Computed values

crystal	method	remark	thermochemical threshold energy at 0 K [eV]
reaction SiHFI2(g) + e⁻ → SiHI2⁺(g) + F⁻(g) + e⁻	CCSD(T)//ωB97X-D3(BJ)	not checked against measurements	10.33
gas-phase dissociative ionization e⁻ + AlH2(NEtMe) → AlH(NEtMe) + H⁺ + 2 e⁻	ωB97M-V//ωB97X-D3(BJ)	not checked against measurements	17.19